First-principles data

r2SCAN+rVV10 predicts that the band of the bend of SiH bonded to three Si (4 modes per cell) at the reacting site after the step Cl* + H* → HCl(g) (at two bonded surface atoms (Ge-Cl and Ge-H)) on otherwise H-terminated Si(110) (A_cell = 1.3 nm²) (remark: the product may have lower forms) has a harmonic wavenumber (intensity-weighted mean) of 626 cm-1 and a harmonic wavenumber with D in place of H of 468 cm-1.
r2SCAN+rVV10 gives a loss peak (mostly the O-H stretch of OH bonded to Hf and Si) in the infrared difference spectrum (after less before, reacting groups only, field normal to the surface, 20 cm-1 line width) of the step O-H* + (O)2HfCl2* → (O)3HfCl* + HCl (earlier: HfCl4 binds at O-H and loses Cl as HCl, then the grafted group loses Cl as HCl to another O-H) on OH-terminated amorphous SiO2 (4.1 OH nm⁻²) (A_cell = 1.5 nm²) (remark: such values missed their lab check in r2SCAN+rVV10; one small patch, and a learned potential made the glass; the product may have lower forms) a harmonic wavenumber of 3646 cm-1.